With transition-state theory on rev-vdW-DF2//r²SCAN+rVV10, we obtain for the reaction O-H* + MoCl5 → O-MoCl4* + HCl at a full inhibitor layer of acetic acid (bound by AcOH + OH* → C2H3O2* + H2O; 3.4 per nm²) on a-SiO2 (4.1 OH/nm²) (at a gas pressure of 10 Pa, in a 1.45 nm² simulation cell) (remark: not checked against measurements; one patch of a glass that a learned potential made; the slab has a lower form; with estimated vibrations) a log₁₀ of the net reaction rate per surface site (s⁻¹) at 250 °C, side reactions ignored of -14.7, a log₁₀ of the net reaction rate per surface site (s⁻¹) at 400 °C, side reactions ignored of -11.5 and a log₁₀ of the net reaction rate per surface site (s⁻¹) at 550 °C, side reactions ignored of -9.5.